[mBEEF] cubic Ta2WRu (space group Fm-3m): DOS within ~0.2 eV of E_F = 0.383 states/eV per atom, average Fermi velocity = 4.054 10⁵ m/s